DFT results

When manganese(III) oxychloride (space group P21/m) is calculated with r²SCAN+U+rVV10, the exfoliation energy per unit area is 14.7 meV/Å², the energy of exfoliation is 31 meV per atom, the monolayer ionization energy is 7.61 eV and the monolayer electron affinity χ is 6.69 eV.